Computed values

PBEsol predicts that Er-doped monoclinic Hf₀.₅Zr₀.₅O₂ (P21/c) with Er on 6.25% of cation sites and charge-compensating vacancies on 1.56% of O sites (clamped to the polar phase's (001) plane at +2% biaxial strain, in its own lowest orientation, one quasi-random Hf15Zr15Er2O63 cell) (remark: not checked against measurements) has a ΔE relative to the polar Pca2_1 film of -78.4 meV per formula unit.
r2SCAN+rVV10 predicts that a free-standing (110) slab of tetragonal (P42/nmc) Hf₀.₅Zr₀.₅O₂ with 2 cation layers (indexed on a 3.6 × 3.6 × 5.2 Å cell, Hf and Zr in alternate planes, in-plane lattice relaxed, with areas as cut, bare) (remark: not checked against measurements; the film left that phase as it relaxed, and what it became depends on the search) has a mean Bader charge of the cations in cation layer 1, counted inward from the surface and averaged over the two faces of 2.60 e.
B3LYP-D4/C-PCM gives the fifth transition state in the aqueous oxidation of the Ge-Si bond of GeH(OH)2-SiH3 (a cluster model of SiGe) by H2O2 with F⁻ (3 further explicit waters, etchant at 1 mol/L, its parts already together, multistep oxidation; at this point: Ge-O forms, O-O breaks and 2 H transfers) a Ge–Si distance to the leaving group of 2.891 angstrom, an imaginary frequency magnitude of 174 cm⁻¹, a d(Ge–O) of the forming bond of 2.519 angstrom and an entering group–reaction centre–leaving group angle of 36 degrees.
r2SCAN gives palladium on the silicon site at the undissociated 60° dislocation in Si (Fd3̄m) (Burgers vector 1/2⟨110⟩, line along ⟨110⟩, glide plane (111), core structure: glide set, with a 5/7 ring and its core atoms paired along the line, one defect per 15.4 Å of line) (remark: not checked against measurements) a bulk defect level (+1/0) above E_v of 0.24 eV and a bulk defect level (0/-1) above E_v of 0.66 eV.
r2SCAN gives Gd-doped antipolar orthorhombic Pbca HfO₂ with 6.25% Gd on the cation sites and 1.56% charge-compensating O vacancies on the O sites (clamped to the polar phase's (001) plane at 0% biaxial strain, in its own lowest orientation, one quasi-random Hf30Gd2O63 cell) (remark: not checked against measurements) a ΔE relative to the polar Pca2_1 film of -12.8 meV per formula unit.
PBE0-D3(BJ)//ωB97X-D3(BJ) predicts that the gas-phase conversion of IrF₆ to Ir(CH₃S)F₅ via protonolysis by CH₃SH with release of HF (remark: the same calculation in ωB97M-V missed its lab check on transition metals' reaction enthalpies; spin-contaminated; a ground state's spin is unsure; strong spin-orbit coupling is left out) has a molar reaction enthalpy Δ_rH at T = 298 K of -114.0 kJ mol⁻¹.
PBEsol on HSE06 geometries gives F on O's site next to O on N's site in Si2N2O (Cmc21) (charge +1, spin 1/2, about C1 symmetry, nucleus: O with 2 Si at 1.60 to 1.64 Å, 3.51 Å from the atom with the most spin) (remark: this charge is never the stable one) a ¹⁷O hyperfine coupling (A_xx + A_yy + A_zz)/3 of -3.15 MHz, an A_dip(¹⁷O) (A∥ = A_iso + 2A_dip) of -1.65 MHz, a nuclear quadrupole coupling constant of ¹⁷O of -5.32 MHz and a spin density integrated over the atom's Voronoi cell of 0.020 electrons.
rev-vdW-DF2//r2SCAN+rVV10 predicts that the etch step (*N)2(*NH)SiF + HF(g) + H2O(g) → (*N)2SiF2 + *NH2 + H2O(g) (HF breaking the Si-N back bond (to *NH), with H2O as the proton's relay) on amorphous Si₃N₄ functionalized with NH₂ (4.3/nm²) and NH (4.3/nm²) (at the Si that starts bonded to F at 1.61, N at 1.70, N at 1.78 and N at 1.82 Å, whose 1.70 Å bond breaks, 1.16 nm² cell) (remark: not checked against measurements; its edge-sharing tetrahedra may be unusually reactive; one patch of a glass that a learned potential made; one site of one small amorphous model; the surface is metastable, as it has a lower form) has an energy of the separated products relative to the separated reactants of 1.08 eV.
RPBE predicts that an individual Ta adatom on Ru(0001) at +1.5% (tensile) in-plane biaxial strain (remark: not checked against measurements) has an activation energy for adatom hopping along the easiest direction of 0.498 eV.
r2SCAN+rVV10 gives a ferroelectric o-phase (Pca21) HfO₂ (001) layer between two grounded Ti-terminated TiN (111) contacts (8 cation planes thick, rock-salt TiN strained to fit the film, abrupt single-domain model, polarization counted from cubic fluorite, with 1/2 O removed and 1/2 F added for each outermost cation at its top interface, polarized away from the top interface, at the interface that the polarization points away from) (remark: not checked against measurements) a N_contacts/A for F(film)–Ti(electrode) of 5.1 per nm², a shortest F(film)–Ti(electrode) distance of 2.01 angstrom, an average F–Ti contact length (F in the film, Ti in the electrode) of 2.14 angstrom, a N_contacts/A for O(film)–Ti(electrode) of 10.2 per nm², a shortest O(film)–Ti(electrode) distance of 2.04 angstrom and an average O–Ti contact length (O in the film, Ti in the electrode) of 2.10 angstrom.
LDA gives an AP-stacked CdI₂-type ZnBr₂-on-SnS₂ bilayer in the AbC AcB registry (sites lettered from the bottom, anions in capitals, strained to a common lattice) (remark: not checked against measurements) a valence band edge referenced to the upper vacuum level of -6.741 eV and an energy of the conduction band bottom with the top-side vacuum level set to zero of -5.243 eV.
r2SCAN with HSE06 band edges gives a Pd-for-B substitution (PdB) in Al₇BN₈ (Cm) (an ordered alloy, in the growth that favours it most, with chemical potentials relative to the elements of -0.13 eV for Pd and -1.72 eV for B) (remark: the host itself is unstable; the chemical potentials are unsure; not converged with the cell's size; not checked against measurements) a defect formation energy of the +2 charge state for E_F at the valence band edge of 1.01 eV, a defect formation energy of the +1 charge state for E_F at the valence band edge of 1.30 eV, a defect formation energy of the 0 charge state for E_F at the valence band edge of 2.58 eV, a defect formation energy of the -1 charge state for E_F at the valence band edge of 4.74 eV, a defect formation energy of the -2 charge state for E_F at the valence band edge of 7.80 eV and a defect formation energy of the -3 charge state for E_F at the valence band edge of 11.86 eV.
rev-vdW-DF2 predicts that an ordered monolayer of the alkyne C6H10 (R-C≡CH → RCC* + ½ H2, R = butyl) on clean Pt(111) single-crystal surface (3.75 molecules per nm², 1 per cell) (remark: this kind of calculation missed its lab check; such changes were mostly too negative) has a ΔΦ of -2.33 eV.
r2SCAN gives an In atom (bonded to 5 O; 2.67 Å from the defect) at an O vacancy (charge +2; the missing O was bonded to 4 In; nearest metals In at 2.4 Å, In at 2.4 Å, In at 2.6 Å, In at 2.7 Å and Ga at 3.3 Å) in amorphous In-Ga-Zn oxide (In:Ga:Zn = 3:2:1) (remark: such values missed their lab check, which had only other elements; a learned potential made the glass; includes a lasting rearrangement of the glass) a QCC C_Q for In-115 of 179 MHz and an asymmetry parameter of the nuclear quadrupole interaction of 0.56.
rev-vdW-DF2 predicts that the band of the rock of CH3 bonded to N (mixed with the antisymmetric N-C stretch of CH3 bonded to N; the 2nd highest in wavenumber of 3 such; 8 modes per cell) at the reacting site after the step Zn-O-H* + Hf(NMe2)4 → Zn-O-Hf(NMe2)3* + HNMe2 (earlier: ZnMe2 binds at O-H and loses Me as CH4, then H2O replaces the grafted group's Me with OH, releasing CH4) on α-cristobalite SiO2(101) with 4.9 single silanols per nm² (1.6 nm² cell) (remark: not checked against measurements; the product may have lower forms) has an infrared intensity I_⊥ (per cell, field perpendicular to the surface plane) of 6.2 km/mol.
LAK on r2SCAN geometries gives an O atom (neighbours Zn at 1.87 Å (which has 3 O), Zn at 1.94 Å (4 O), Zn at 1.94 Å (5 O); 3.26 Å from the defect) at an O vacancy holding one H (charge -1; as H on metal; the missing O was bonded to 2 In and 2 Zn; nearest metals Zn at 1.7 Å, Zn at 2.0 Å, In at 2.1 Å, In at 2.1 Å and In at 3.1 Å) in a-InGaZnO (In:Ga:Zn = 1:1:2) (remark: such values missed their lab check; a learned potential made the glass; it may ionize in a larger cell; metals trap two of the electrons, and in HSE06 such forms are almost never as stable as charge +1) a NQCC C_Q for ¹⁷O of 3.80 MHz and an asymmetry parameter of the nuclear quadrupole interaction of 0.29.
ωB97M-V/SMD//B3LYP-D4 predicts that the aqueous cleavage of the Si-C bond of Si(OH)2-CH2 in the ring Si(OH)2CH2(SiH2CH2) (a cluster model of SiC or SiCO) by OH⁻ (3 further explicit waters, etchant at 1 mol/L, associative path) (remark: this method missed its lab check) has a contribution of the gas-phase electronic energy to Δ‡G at T = 25 °C of 41.6 kJ mol⁻¹, a continuum solvation contribution to ΔG‡ at 25 °C of 8.6 kJ mol⁻¹, a zero-point correction to the Gibbs free energy barrier at 25 °C of -4.7 kJ mol⁻¹, a thermal contribution to the activation enthalpy (excluding zero-point energy) at 25 °C of -1.2 kJ mol⁻¹ and a -TΔS term in the Gibbs free energy barrier at 25 °C of 2.3 kJ mol⁻¹.
PBEsol at r2SCAN's lattice gives a defect pair of a Zr vacancy defect and H at an interstitial site (Vac_Zr–Hᵢ) in zircon-type ZrSiO₄ (charge -3, C1 symmetry) a H-O bond distance at the defect site of 0.994 angstrom and a H···O distance from the defect H atom to the nearest acceptor it points toward of 2.067 angstrom.
HSE06-D3(BJ) on r2SCAN+rVV10 geometries gives a 6-layer stack of MoS2 in AbA CaC AbA CaC AbA BcB stacking (sites lettered from the bottom, anions in capitals) (remark: not checked against measurements) an electrostatic potential of the top vacuum region relative to the bottom one of -51.3 mV and an out-of-plane 2D polarization (positive upward) of -0.454 pC/m.
harmonic transition-state theory on RPBE//rev-vdW-DF2 gives the reaction HfCp(NH)* → Hf(NH)* + (Cp)* on Hf/N-terminated HfN(100) a base-10 logarithm of the forward reaction rate constant in s⁻¹ at 200 °C of -6.3, a base-10 logarithm of the forward reaction rate constant in s⁻¹ at 300 °C of -2.9, a base-10 logarithm of the forward reaction rate constant in s⁻¹ at 400 °C of -0.5 and a log10 k_b (s⁻¹ per site, unit coverages) at 300 °C of 7.2.
ωB97M-V/SMD//B3LYP-D4 gives the aqueous cleavage of the Si-O bond of SiF3-OSi(OH)3 (a cluster model of SiO2) by water (no further explicit waters, etchant at 1 mol/L, associative path) (remark: this method missed its lab check) a reactant complex (RC) electronic energy relative to infinitely separated reactants of -22.9 kJ mol⁻¹, an electronic energy of the first transition state (Si-O bond formation) relative to the separated reactants of -16.0 kJ mol⁻¹, an electronic energy of adduct IM1 with respect to the separated reactants of -19.5 kJ mol⁻¹, an electronic energy of the hydrogen-transfer transition state (TS2) referenced to the infinitely separated reactants of 88.3 kJ mol⁻¹, an electronic energy of the second reaction intermediate (adduct) measured from the reactants at infinite separation of 1.4 kJ mol⁻¹ and an electronic energy change from the separated reactants to transition state 3 (Si-O bond dissociation) of 3.1 kJ mol⁻¹.
r2SCAN+rVV10 predicts that the removal of one surface atom as H2O(g) on SrO-terminated, hydroxylated and reconstructed tetragonal SrTiO₃(001) surface with two-Sr-bridging OH and lattice OH, after uptake of 6.6 HF per nm² (1.21 nm² cell) (remark: not checked against measurements; a rebuilt layer, which a real surface needn't reach; an upper bound) has a minimum removal energy over the sites sampled, any ligands coming from the surface of 0.96 eV.
r2SCAN gives a Ga atom (bonded to 4 O; 3.55 Å from the defect) at an O vacancy holding one H (charge -1; as H on metal; the missing O was bonded to 1 In and 2 Ga; nearest metals Ga at 1.3 Å, Ga at 1.8 Å, In at 2.4 Å, Ga at 3.1 Å and Ga at 3.6 Å) in amorphous indium gallium oxide with an atomic In:Ga ratio of 1:5 (remark: such values missed their lab check; a learned potential made the glass; the structure isn't a minimum in HSE06; it may ionize in a larger cell; metals trap two of the electrons, and in HSE06 such forms are almost never as stable as charge +1) a ⁷¹Ga quadrupolar coupling constant C_Q of 21.0 MHz and an asymmetry parameter of the nuclear quadrupole interaction of 0.55.
LAK with a full core hole on r2SCAN geometries gives an O atom (neighbours Zn at 1.90 Å (which has 4 O), Zn at 1.94 Å (3 O), Zn at 2.01 Å (4 O), Zn at 2.06 Å (3 O); 2.82 Å from the defect) at an O vacancy (charge 0; the missing O was bonded to 4 Zn; nearest metals Zn at 1.5 Å, Zn at 1.7 Å, Zn at 2.0 Å, Zn at 2.1 Å and Zn at 2.8 Å) in amorphous gallium zinc oxide with an atomic Ga:Zn ratio of 1:5 (remark: such values missed their lab check; a learned potential made the glass) a change in oxygen K-edge X-ray absorption onset energy from that of the same atom without the defect of -0.18 eV and a defect-induced shift of the same atom's O K-edge absorption centroid of 0.00 eV.
PW6B95-D3(BJ)//ωB97X-D3(BJ) predicts that the gas-phase ligand exchange MoHCp(CO)3 + SiH3N(CH3)2 → Mo(N(CH3)2)Cp(CO)3 + SiH4 (remark: not checked against measurements; part of the path wasn't followed, so the barrier may be higher) has a 298 K activation enthalpy for the singlet channel measured from the separated-reactant asymptote of 228.9 kJ mol⁻¹.
r2SCAN+rVV10 gives Ge(110), with one H on each top Ge atom, after adsorbing 26.5 O per nm² (1.36 nm² cell) (remark: a rebuilt layer, which a real surface needn't reach; this method missed its lab check on level shifts) a valence band maximum of the slab's upper half relative to vacuum of -6.39 eV and a LUMO level of the upper half of the slab relative to vacuum of -4.75 eV.
r2SCAN molecular dynamics predicts that one impact of a neutral 15 eV Ar atom on amorphous Al₂O₃ bearing F, in a rearranged configuration (incident along the normal, aimed at a point 0.1 Å from the highest Al atom, on a line that passes 0.84 Å from F 1.3 Å above the top and 0.10 Å from Al at the top, slab at 0 K, depths below the host's highest atom, negative above it) (remark: one trajectory, not a mean; a learned potential made the glass) has an instantaneous penetration depth of the projectile at 53.5 fs of -1.47 angstrom, an instantaneous penetration depth of the projectile at 85.4 fs of -1.45 angstrom, an instantaneous penetration depth of the projectile at 121.3 fs of -1.88 angstrom, an instantaneous penetration depth of the projectile at 151.6 fs of -2.36 angstrom and an instantaneous penetration depth of the projectile at 183.2 fs of -2.87 angstrom.
r2SCAN predicts that an O vacancy with added F near the Al₂O₃/Ga-terminated GaAs(001) interface (0.1 Å into the amorphous Al2O3 from interface 1, the upper cation-terminated (001) face of GaAs against Al2O3) (remark: one site in one model; includes a wider rearrangement of the stack; a lower structure may be missing; not checked against measurements) has a binding energy relative to an isolated F atom (positive if bound) with the Fermi level at the valence band maximum of GaAs of 4.24 eV, an E_bind(F) (isolated-atom reference, exothermic positive, E_F at midgap of GaAs) of 4.66 eV and a fluorine binding energy referenced to the isolated atom in the n-type limit (Fermi energy at the CBM of GaAs, positive if favorable) of 5.09 eV.
LDA predicts that HfO₂:Y,F (P21/c monoclinic) with 3.12% cation-site Y and 1.56% anion-site F (stress-free, one quasi-random Hf31YO63F cell) (remark: not checked against measurements) has a tr(ε_∞)/3 of 4.93.
PBEsol ΔSCF on r2SCAN+rVV10 geometries gives a Mo atom (in F4Mo; bonded to 4 F, and to Ta of the surface) of reacted MoF6 (split into F4Mo (on Ta) and 2 × F (on Ta)) on bare θ-TaN(0001), ending in Ta (coverage 1.12 per nm²) (remark: not checked against measurements; the surface is metastable, as it has a lower form; other products may be lower; less sure for a transition metal in a compound) a shift in Mo 3d5/2 core ionisation energy (binding energy plus adsorbate-free surface work function) relative to molybdenum attached to 6 F in MoF₆ gas of -8.70 eV.
r2SCAN ΔSCF on r2SCAN+rVV10 geometries gives a surface O atom (bonded to 2 H and 2 La; donating an H bond to O; 0.2 Å below the adsorbate-free surface's top heavy atom) beside reacted Cl2 (split into 2 × Cl (on La)) on hydroxyl-covered hexagonal La₂O₃(0001) bearing 10.0 OH groups per square nanometer (coverage 0.83 per nm²) (remark: its lab check passed, but had no case like this; one of several forms of this termination; the surface is metastable, as it has a lower form; the substrate's O line converged slowly; other products may be lower) an O 1s CLS in the initial-state approximation, relative to the substrate peak of 2.78 eV.
r2SCAN+rVV10 predicts that Y/H co-substituted tetragonal HfO₂ of space group P42/nmc, with Y on 6.25% of cation sites and H on 3.12% of anion sites (stress-free, one quasi-random Hf30Y2O62H2 cell) has a cell volume divided by the number of cation sites of 33.15 Å3.